Task: estimate the LAK on r²SCAN geometries result for an O atom (bonded to 4 In; to 3 In without the defect; 3.32 Å from the defect) at an O vacancy holding one H (charge +1; as H on metal; the missing O was bonded to 2 In and 1 Ga; nearest metals Ga at 2.0 Å, In at 2.3 Å, In at 2.7 Å, Zn at 3.7 Å and Ga at 3.8 Å) in amorphous In-Ga-Zn oxide (In:Ga:Zn = 10:1:1) (remark: such values missed their lab check; a learned potential made the glass).
Answer: ¹⁷O C_Q 5.20 MHz